First-principles data

We ran r²SCAN on Co diffusing interstitially in TaN (tantalum(III) nitride) [P6̄m2] and found that its Bader charge on Co at the saddle point is -0.11 e, its magnetic moment of Co at the transition state is 0.45 μ_B, its saddle-point relaxation volume is 19.9 Å^3, its shortest Co–N separation in the transition-state geometry is 1.72 Å and its shortest Co–Ta separation in the transition-state geometry is 2.00 Å.
When a surface Co atom (bonded to 7 Si, and to Se of the adsorbate; 0.5 Å below the adsorbate-free surface's top heavy atom) beside reacted H2Se (split into HSe (on Co and Si) and H (on Co)) on uncovered (111) face of CoSi₂ with a terminal silicon–cobalt–silicon trilayer (θ = 0.91 nm⁻²) is calculated with r²SCAN on r²SCAN+rVV10 geometries (remark: other products may be lower), the ground-state Bader charge of Co is -0.82 e and the Bader charge of Co with the core hole (hole charge included) is -0.58 e.
We ran r²SCAN on r²SCAN+rVV10 geometries on a Co atom (in C10H8Co; bonded to 10 C, and to Co of the surface) of reacted CoCp2 (split into C10H8Co (on Co) and 2 × H (on Co)) on bare Co(0001) surface (θ = 1.19 nm⁻²) (remark: other products may be lower) and found that its ground-state Bader charge of Co is 0.70 e, its Bader charge of Co with the core hole (hole charge included) is 0.58 e, its Co atomic spin moment (ground state) is -0.29 μ_B, its spin magnetic moment localised on the cobalt site with the core-level vacancy present is -0.70 μ_B and its number of electrons gained by the adsorbate on core-hole formation from Bader analysis, which overestimates the charge transfer is 1.11.
When Co at the N position in MoN (molybdenum mononitride) [Pnma] is calculated with r²SCAN, the Bader charge on Co is -0.62 e, the Co site moment, m(Co) is 0.0 μ_B, the V_rel is 7.7 Å^3, the d_min(Co-Mo) is 2.26 Å and the d_min(Co-N) is 2.87 Å.
When Co substituting for Rh at the (111) coherent twin boundary in Rh (elemental rhodium) [Fm3̄m] is calculated with r²SCAN, the net atomic charge of Co from Bader analysis, site nearest the fault plane is 0.48 e, the nearest-neighbor distance of Co on the site nearest the fault plane is 2.662 Å, the cobalt Bader net charge away from the fault (bulk-like site) is 0.49 e, the shortest bond length of Co in the bulk-like region away from the fault is 2.666 Å and the relaxation volume Ω_rel in the bulk-like region distant from the fault is -1.9 Å^3.
When Co at the Al position in NiAl (nickel monoaluminide) [Pm3̄m] is calculated with r²SCAN, the Bader charge on Co is 0.14 e, the Co site moment, m(Co) is 1.92 μ_B, the V_rel is -1.2 Å^3, the d_min(Co-Ni) is 2.48 Å and the d_min(Co-Al) is 2.84 Å.
We ran r²SCAN+rVV10 on a single Co atom on free-standing graphene with a four-atom hole made by removing one C and the three atoms bonded to it, whose 6 rim atoms each carry one H (where the atom settles on the sheet) and found that its Bader charge of Co is 0.67 e, its Hirshfeld moment on Co is 1.76 μ_B, its total spin moment M_tot is 1 μ_B and its d_min(Co–C) is 2.00 Å.
When Co migration by the interstitial mechanism in NiSi [Pnma] (axes b < a < c) is calculated with r²SCAN, the Bader charge on Co at the saddle point is -0.77 e, the magnetic moment of Co at the transition state is 0.0 μ_B, the saddle-point relaxation volume is 15.4 Å^3, the shortest Co–Si separation in the transition-state geometry is 2.06 Å and the shortest Co–Ni separation in the transition-state geometry is 2.48 Å.
When a Co atom (bonded to 5 C and Co) of intact adsorbed dicobalt hexacarbonyl tert-butylacetylene on bare, unpassivated (110) RuAl (θ = 1.00 nm⁻²) is calculated with r²SCAN on r²SCAN+rVV10 geometries (remark: at best metastable, as a reacted form is lower), the ground-state Bader charge of Co is 0.55 e, the Bader charge of Co with the core hole (hole charge included) is 0.39 e and the number of electrons gained by the adsorbate on core-hole formation from Bader analysis, which overestimates the charge transfer is 0.86.
When a Co interstitial in TaSi₂ (tantalum disilicide) [P6₂22] is calculated with r²SCAN, the Bader charge on Co is -1.99 e, the Co site moment, m(Co) is 0.0 μ_B, the V_rel is 12.7 Å^3, the d_min(Co-Si) is 2.09 Å and the d_min(Co-Ta) is 2.67 Å.
When one Co atom on free-standing monolayer 1T-HfS2 with two S vacancies, one in each face and as close as they can be (where it lands) is calculated with r²SCAN+rVV10, the Bader charge of Co is -0.69 e, the d_min(Co–S) is 2.22 Å and the d_min(Co–Hf) is 2.46 Å.
When interstitial Co in a-SiCN:H with 39 at.% H (in charge state 0, mean value across supercells) is calculated with r²SCAN (remark: the glass is a bond-switching model), the atoms-in-molecules charge of Co at the migration TS is 0.15 e, the total magnetic moment at the transition state of migration is 1.5 μ_B, the shortest interatomic distance to Co at the migration transition state is 1.58 Å and the E_strain(TS) of the amorphous host, migration is 2.55 eV.
When an interstitial Co atom in organosilicate glass (SiCOH) with a single methyl group per Si (in charge state 0, mean value across supercells) is calculated with r²SCAN (remark: the glass is a bond-switching model; charge or spin leaves the guest in some cells; an electronic state is unsure; a saddle is unconfirmed), the atoms-in-molecules charge of Co at the migration TS is 0.55 e, the total magnetic moment at the transition state of migration is 1.7 μ_B, the shortest interatomic distance to Co at the migration transition state is 1.51 Å and the E_strain(TS) of the amorphous host, migration is 4.94 eV.
We ran r²SCAN on a single interstitial Co atom in a-HfSiO₄ (charge state +2, averaged over the lowest-energy site in each cell) (remark: a learned potential made the glass) and found that its Bader charge of Co is 1.40 e and its total spin moment M_tot is 3 μ_B.
We ran r²SCAN on Co migration by the vacancy mechanism in W2C [P-31m] (on W's site, paired with a vacancy of W) and found that its Bader charge on Co at the saddle point is 0.30 e, its magnetic moment of Co at the transition state is 1.46 μ_B, its saddle-point relaxation volume is -7.0 Å^3, its shortest Co–C separation in the transition-state geometry is 2.04 Å and its shortest Co–W separation in the transition-state geometry is 2.59 Å.
We ran r²SCAN+rVV10 on one Co atom on freestanding single-layer h-BN with an isolated N monovacancy (adatom binding site reached from the lower side) and found that its Bader charge of Co is -0.38 e, its Hirshfeld moment on Co is 0.00 μ_B, its total spin moment M_tot is 0 μ_B and its d_min(Co–B) is 1.84 Å.
When a Co atom (in C10H10Co2O4; bonded to 5 C and Co) of reacted dicobalt hexacarbonyl tert-butylacetylene (split into C10H10Co2O4 (on Ir), CO (on Ir and O) and CO2 (with O from the slab, with no bond to the surface)) on p(2×2)-O/Ir(111) (0.25 ML, fcc hollow) (θ = 0.98 nm⁻²) is calculated with r²SCAN on r²SCAN+rVV10 geometries (remark: other products may be lower), the ground-state Bader charge of Co is 0.58 e, the Bader charge of Co with the core hole (hole charge included) is 0.43 e and the number of electrons gained by the adsorbate on core-hole formation from Bader analysis, which overestimates the charge transfer is 0.98.
We ran r²SCAN on Co on Mo's site in MoP [P-6m2] and found that its Bader charge on Co is 0.42 e, its Co site moment, m(Co) is 1.34 μ_B, its V_rel is -2.8 Å^3 and its d_min(Co-P) is 2.42 Å.
We ran r²SCAN on vacancy-mediated Co diffusion in ZrB₂ (zirconium boride) [P6/mmm] (substituting for Zr, as a complex with a vacant Zr site) and found that its net atomic charge of Co from Bader analysis, lowest-energy state is 0.68 e, its m_Co, lowest-energy state is 2.16 μ_B, its defect relaxation volume in the ground state is -8.7 Å^3, its closest Co-B contact in the lowest-energy structure is 2.42 Å and its closest Co-Zr contact in the lowest-energy structure is 3.14 Å.
When vacancy-mediated Co diffusion in HfN (hafnium(III) nitride) [Fm3̄m] (substituting for N, as a complex with a vacant N site) is calculated with r²SCAN, the net atomic charge of Co from Bader analysis, lowest-energy state is -2.06 e, the m_Co, lowest-energy state is 0.0 μ_B, the defect relaxation volume in the ground state is 9.8 Å^3 and the closest Co-Hf contact in the lowest-energy structure is 2.32 Å.
When Co diffusing interstitially in TaTiN₂ [I4₁/amd] (chemically ordered alloy) is calculated with r²SCAN, the net atomic charge of Co from Bader analysis, lowest-energy state is 0.14 e, the m_Co, lowest-energy state is 0.0 μ_B, the defect relaxation volume in the ground state is 16.0 Å^3, the closest Co-N contact in the lowest-energy structure is 1.86 Å and the closest Co-Ti contact in the lowest-energy structure is 2.09 Å.
We ran r²SCAN on r²SCAN+rVV10 geometries on a Co atom (bonded to 5 C and Co; one of 2 alike) of gaseous dicobalt octacarbonyl (Co2(CO)8) (free molecule) and found that its ground-state Bader charge of Co is 0.57 e and its Bader charge of Co with the core hole (hole charge included) is 0.44 e.
When one Co atom on a free-standing octahedral (1T) HfSe₂ monolayer missing one Se atom from its upper face (adatom binding site reached from the lower side) is calculated with r²SCAN+rVV10, the Bader charge of Co is -0.32 e, the d_min(Co–Se) is 2.31 Å and the d_min(Co–Hf) is 2.57 Å.
We ran r²SCAN+rVV10 on isolated Co atom on substrate-free 1H-WS₂ single layer with a through-thickness S divacancy, one S atom missing from each face at the same lateral site (where the atom settles on the sheet) and found that its Bader charge of Co is 0.18 e, its Hirshfeld moment on Co is 1.57 μ_B, its total spin moment M_tot is 1 μ_B and its d_min(Co–W) is 2.47 Å.